First-principles data

formula; symmetry; system; theory; remark; result
CO2 on O/Ru(0001) at an O precoverage of 9.8 atoms/nm²; -; cell cross-section 1.02 nm^2; r²SCAN+rVV10//rev-vdW-DF2; "the same calculation in rev-vdW-DF2 missed its lab check on clean surfaces; it binds differently on the clean surface"; change in adsorbate binding energy from the clean surface (positive = weakened, negative = strengthened) 0.45 eV
MoSi2; I4/mmm; Ru diffusion via vacancies, substitutional on the Mo site, paired with V_Mo; r2SCAN; "this method missed its lab check; may not be converged with the cell's size; an upper bound"; activation energy of diffusion at a fixed vacancy concentration 6.10 eV
β polymorph of Ga2O3 (C2/m) with 9.5×10²⁰ germanium atoms per cm³ in place of 2.5% of its gallium atoms; -; periodic neutral impurity centers of C1h symmetry, 4 O in the first coordination shell, pristine r2SCAN lattice vectors, non-SOC calculation; TASK on r²SCAN geometries; "not checked against measurements; another form is close in energy, and other methods may prefer it"; free-electron count per dopant 1
bare W(110); -; O atom (bonded to C, and to W of the surface) of intact adsorbed CO2, coverage 0.88 per nm²; PBEsol ΔSCF on r²SCAN+rVV10 geometries; "not checked against measurements; at best metastable, as a reacted form is lower"; chemical shift of the oxygen 1s binding energy relative to oxygen bonded to carbon in CO2 vapour, corrected by adding the work function of the adsorbate-free surface -5.63 eV
polar orthorhombic (Pca21) HfO2; -; (001) film at 0% biaxial strain, uniform polarization reversal through the tetragonal structure; HSE06 on r²SCAN+rVV10 geometries; not checked against measurements; transition-state energy for polarization switching, relative to the initial polar state 83.3 meV per formula unit
amorphous SiO2 with 4.1 OH/nm²; -; "H2 adsorbed on a full inhibitor layer of ethanol (bound by EtOH + OH* → C2H5O* + H2O; 3.4 per nm²), simulation cell cross-section 1.45 nm²"; ωB97M-V//r²SCAN+rVV10; "r2SCAN+rVV10 missed its lab check on layers' densities and losses; one patch of a glass that a learned potential made; the slab has a lower form"; non-dissociative adsorption energy (negative if bound) -0.12 eV
Sn at the Σ11 (332)[1-10] symmetric tilt grain boundary in bcc Mo; -; one solute atom per 0.93 nm²; PBEsol; only its sign in r2SCAN was checked against measurements; Rice-Wang change in cleavage work per impurity atom (negative when embrittling), impurity left in place on cleavage -1.30 eV
F⁻-induced Y–O bond scission in the Y2O3 model cluster Y(OH)2(H2O)-OY(OH)2(H2O) in water; -; extra explicit waters: 3, etchant: 1 M, path: new group binds to the metal first; ωB97M-V/SMD//B3LYP-D4; "this method missed its lab check; includes the metal's uptake of water; the metal may hold too few waters; forms with a further bridge, which can be much lower, were left out"; "ΔEel(separated reactants → reactant complex) -148.7 kJ/mol; electronic energy change from the separated reactants to the first transition state (forming the Y-F bond) -114.9 kJ/mol; relative electronic energy of the intermediate with the bond uncleaved and a new ligand other than water at the metal center (separated reactants = 0) -162.9 kJ/mol; electronic energy of the second transition state (Y–O bond breaking) with respect to the isolated reactants -119.3 kJ/mol; electronic energy ΔE of the product complex referenced to the free reactants -118.9 kJ/mol"
rock-salt MgO; -; complex formed by a B substitutional on Mg and a F substitutional on O, global-minimum configuration found for each charge state; HSE06; not checked against measurements; "lowest principal elastic dipole moment at charge 0 (positive sign: defect expands the lattice) -1.2 eV; P2 (q = 0), elastic dipole tensor eigenvalue with P1 ≤ P2 ≤ P3 (positive for expansion) 11.8 eV; elastic dipole tensor, max. principal value (q = 0, > 0 for expansion) 21.8 eV"
a free-standing (111) film of 3 cation layers cut from polar orthorhombic (Pca21) ZrO2; -; polar axis c, with 4 H2O taken up on each face per 46 Å² cell; r²SCAN+rVV10; not checked against measurements; "layer-averaged bond length for cation layer 1 (layer 1 at the positive polar face) 2.133 angstrom; layer-averaged bond length for cation layer 2 (layer 1 at the positive polar face) 2.136 angstrom; layer-averaged bond length for cation layer 3 (layer 1 at the positive polar face) 2.141 angstrom"
the gas-phase reaction SnMe3(vinyl) → SnMe3 + vinyl; -; -; r²SCAN-D4//PBE0-D3(BJ); not checked against measurements; bond-breaking enthalpy at 298 K 293.8 kJ/mol
gas-phase reaction SiMe3(NEt2) → SiMe3 + NEt2; -; -; ωB97M(2)//PBE0-D3(BJ); not checked against measurements; bond-breaking enthalpy at 298 K 399.8 kJ/mol
clean α-Al2O3(0001); -; "C atom (bonded to H, 2 C and Co; one of 5 alike) of intact adsorbed CoCp(CO)2, adsorbate coverage of 0.73 per nm²"; HSE06 ΔSCF on r²SCAN+rVV10 geometries; not checked against measurements; core-level C 1s binding-energy shift (relative to C bonded to H, 2 C and Co in gaseous CoCp(CO)2) -0.11 eV
diffusion of the pair of substitutional Cu and a vacancy on N sites along the Σ3 (112)[1-10] symmetric tilt grain boundary in rock-salt TiN; -; -; RPBE; not checked against measurements; ΔE_seg (reference: same defect in bulk TiN, negative = segregation favored) -3.78 eV
otherwise H-saturated Si(110) surface; -; "band of the torsion of SiH bonded to Si (mixed with the bend of H bonded to two Si; one mode per cell) at the reacting site after the step SiH3* → SiH* + H2(g) (at two bonded surface atoms (Si-SiH3 and Si-H)), supercell cross-section 1.3 nm²"; rev-vdW-DF2; "not checked against measurements; the product may have lower forms"; infrared intensity I⊥ (per cell, field perpendicular to the surface plane) 1.9 km/mol
MoP; P-6m2; Cu substitutional on Mo, Δμi ≤ 0 and vacancy E_f ≥ 0 as the only bounds on the rich limits, no limits from other compounds; optB86b-vdW on r²SCAN geometries; not checked against measurements; "E_sol(Cu), Mo-rich, μ_Cu = E_bulk(Cu) 2.36 eV; E_sol(Cu), P-rich, μ_Cu = E_bulk(Cu) 0.99 eV"
antiferrodistortive SrTiO3; -; complex formed by a vacancy on the O sublattice and a vacancy on the Sr sublattice, +1 charge state, total spin 1/2, on the oxygen site whose 4 Sr and 2 Ti neighbors are on average 2.49 Å away, approximate point group C1; r²SCAN on HSE06 geometries; "this charge is never the stable one; some of the distortion may be the host's own"; "total spin population on the O atoms 1.07 electrons; total spin population on the Sr atoms -0.01 electrons; total spin population on the Ti atoms -0.06 electrons"
β-Si3N4(0001) with 6.0 NH2 and 6.0 NH per nm²; -; etch step (*N)2(*NH)SiF + H2(g) → (*N)2SiHF···*NH2 (H2 adding across the Si-N back bond (to *NH)), 1.50 nm² cell; ωB97M-V//r²SCAN+rVV10; r2SCAN+rVV10 missed its lab check on barriers; "energy barrier from the adsorbed state 2.79 eV; transition state energy with respect to the separated reactants 2.75 eV; transition-state energy relative to the final state, ETS − EFS 0.96 eV"
intermediate in the aqueous cleavage of the Si-O bond of Si(OH)3-OSiH3 (a cluster model of SiO2) by H2O2 (keeping its O-O bond); -; "3 further explicit waters, etchant at 1 mol/L, associative path; at this point: adduct"; ωB97M-V/SMD//B3LYP-D4; -; "WBI of the Si–O bond to the leaving group 0.58; net atomic charge of the silicon centre from intrinsic atomic orbitals 1.87 e; IAO atomic charge on the departing O atom -1.05 e"
InGaZnO4; P2/m; complex formed by a Li substitutional on Zn and a N substitutional on O, Ga and Zn ordered in rows, charge +3, spin 1/2, on the O site with 2 Ga and 2 Zn at a mean 1.99 Å, about C1 symmetry, nucleus: Ga with 5 O at 1.84 to 2.11 Å, 2.67 Å from the atom with the most spin; r²SCAN on HSE06 geometries; -; "CQ(⁶⁹Ga) 27.6 MHz; local spin population from Voronoi analysis 0.008 electrons"
the reaction C2H5* → C2H4* + H* on Co/Si-terminated CoSi2(110); -; -; r²SCAN+rVV10//rev-vdW-DF2; not checked against measurements; reaction energy with each species adsorbed separately -0.25 eV
BaPd; Cmcm; r2SCAN structure, axes a < c < b; LAK + Boltzmann transport with a constant mean free path; not checked against measurements; "[ρ(B) − ρ(0)]/ρ(0) (orbital, B ⊥ J, mean of three axes, Bλ = 100 T nm) 7.3 %; [ρ(B) − ρ(0)]/ρ(0) (orbital, B ⊥ J, mean of three axes, Bλ = 1000 T nm) 170 %; longitudinal orbital magnetoresistance Δρ/ρ at Bℓ = 100 T nm, averaged over three axes 2.5 %; longitudinal orbital magnetoresistance Δρ/ρ at Bℓ = 1000 T nm, averaged over three axes 26 %"
zinc-blende SiC; -; native Si interstitial, 3C polytype, charge +1, spin 1/2, about Cs symmetry, nucleus: C with 4 Si at 1.80 to 1.89 Å, 4.01 Å from the atom with the most spin; r²SCAN on HSE06 geometries; "this charge is never the stable one; the state is in doubt; in a test radical the isotropic part was over 25% off the all-electron value"; "isotropic ¹³C hyperfine coupling constant 24.1 MHz; ¹³C anisotropic hyperfine parameter b (A∥ = a + 2b) 1.32 MHz"
dissociation of adsorbed Rh(CH2CHCH2) into adsorbed Rh and adsorbed CH2CHCH2 on the mixed Al/Rh-terminated RhAl(110) surface; -; -; r²SCAN+rVV10//rev-vdW-DF2; "the same calculation in rev-vdW-DF2 missed its lab check; DFT didn't follow the whole path"; energy barrier for the surface reaction from the adsorbed initial state 1.06 eV
Si0.5Ge0.5(100), with OH on each dimer's Si and H on its Ge, on alternate sides of the row; -; etch step (*Ge)(*GeH)(*Si)Si(OH) + HF(g) + H2O(g) → (*Ge)(*GeH)(*Si)SiF + H2O(g) + H2O(g) (HF replacing OH, with H2O as the proton's relay), at the Si that starts bonded to O at 1.66, Si at 2.36, Ge at 2.40 and Ge at 2.47 Å, whose 1.66 Å bond breaks, 1.22 nm² cell; r²SCAN+rVV10; "its k-points omit Γ, so the gap may be too wide; one random arrangement of the alloy"; "energy of the highest occupied state of the initial slab, referenced to vacuum -4.73 eV; position of the slab's lowest empty level prior to reaction, with the vacuum level set to zero -3.24 eV; slab HOMO energy vs. vacuum after reaction, with any gas-phase product removed -4.90 eV; lowest unoccupied energy level of the slab relative to vacuum after the reaction step and removal of any gaseous product -3.41 eV"
tetragonal (P42/nmc) Hf0.5Zr0.5O2; -; clamped to the polar phase's (001) plane at 0% biaxial strain, in its own lowest orientation, one quasi-random Hf16Zr16O64 cell; r²SCAN+rVV10; not checked against measurements; direction-averaged optical permittivity 4.91
Ga2O3 with an amorphous structure; -; O atom (bonded to 3 Ga at 1.83 to 2.07 Å), quenched, defect-free, sample ID 3; r²SCAN with semicore states; "such values missed their lab check; a learned potential made the glass"; ¹⁷O NMR quadrupolar coupling parameter C_Q 4.32 MHz
reaction Ni(CH2CHCH2)Cp(g) + 2/3 Si3H8(g) → NiSi2(s) + CpH(g) + CH3CHCH2(g) + 5/3 H2(g); -; -; CCSD(T) with measured sublimation enthalpies and rev-vdW-DF2's formation energy of the solid; -; 298 K reaction enthalpy -2.28 eV
In-substituted wurtzite AlN (8.33% cation-site substitution); -; (0001) film, εxx = εyy = +1%, single SQS cell (Al44In4N48); r²SCAN+rVV10; -; "Al effective coordination number 4.0; mean Al bond length 1.904 angstrom; In effective coordination number 4.0; mean In bond length 2.117 angstrom; N effective coordination number 3.9; mean N bond length 1.912 angstrom"
pristine (111) facet of Cu; -; ordered monolayer of the thiol C12H23F3S (R-SH → RS* + ½ H2, R = 12,12,12-trifluorododecyl), grafting density 3.04 molecules/nm², 1 per simulation cell; rev-vdW-DF2; "this kind of calculation missed its lab check; without the metal adatoms that real thiolates bind"; molecular layer thickness, taken as the vertical distance from the uncoated surface's top atom to the layer's top atom, H not counted 10.8 angstrom
isolated neutral Ne–Ni diatomic system; -; lowest-energy electronic solution found; scalar-relativistic r²SCAN; -; "highest occupied molecular orbital energy at a separation of 1.6 Å -4.45 eV; highest occupied molecular orbital energy at a separation of 1.8 Å -4.62 eV; highest occupied molecular orbital energy at a separation of 2 Å -4.59 eV; highest occupied molecular orbital energy at a separation of 2.2 Å -4.64 eV; highest occupied molecular orbital energy at a separation of 2.4 Å -4.72 eV; highest occupied molecular orbital energy at a separation of 2.6 Å -4.80 eV"
Pt; Fm-3m; interstitial Cl, under 1 bar of Cl2, if no compound forms; RPBE on rescaled r²SCAN geometries; "not checked against measurements; run without spin, though r2SCAN would give the crystal moments; the small cell strains the interstitial, raising its energy"; "log₁₀ solubility of Cl (Cl/host atomic ratio) at 100 °C -77.3; log₁₀ solubility of Cl (Cl/host atomic ratio) at 400 °C -45.0; log₁₀ solubility of Cl (Cl/host atomic ratio) at 800 °C -30.0"